RbTaH6 (space group #47), at 2.5 GPa by optB88-vdW -> density of states within about 0.2 eV of the Fermi level 0.255 states/eV per atom
Ti5Mo (space group #164) by DFT (LDA) -> density of states within about 0.2 eV of the Fermi level 1.702 states/eV per atom